DFT results

## geminal-silanol-terminated α-quartz SiO2(0001) (9.7 OH nm⁻²), etch step (*O)SiF3 + HCl(g) + H2O(g) → *OH + H2O(g) + SiClF3(g) (HCl breaking the last Si-O back bond, with H2O as the proton's relay; once the site has reacted with 1 HF), in-plane cell area of 1.44 nm²
HSE06-D3(BJ)//r2SCAN+rVV10 results
calculated band gap of the thin slab before the reaction step, including surface states: 7.45 eV
highest occupied orbital energy of the initial slab on the absolute vacuum scale: -9.12 eV
E_LUMO (slab, before reaction, vs. vacuum): -1.67 eV
calculated thin-slab band gap including surface states after the reaction step and removal of any gaseous product: 7.34 eV
highest occupied energy level of the slab relative to vacuum after the reaction step and removal of any gaseous product: -8.86 eV
slab LUMO energy vs. vacuum after reaction, with any gas-phase product removed: -1.52 eV

## hydrogen-terminated silicon (111) with one Si-H bond per top-layer atom, etch step (*Si)SiHF2 + HCl(g) → *SiH + SiHClF2(g) (HCl breaking the last Si-Si back bond), in-plane cell area of 1.15 nm²
r2SCAN+rVV10 results
remark: its k-points omit Γ, so the gap may be too wide
calculated band gap of the thin slab before the reaction step, including surface states: 1.43 eV
calculated gap between the highest occupied and lowest unoccupied levels of the thin slab at the TS, including surface states: 1.43 eV
calculated thin-slab band gap including surface states after the reaction step and removal of any gaseous product: 1.43 eV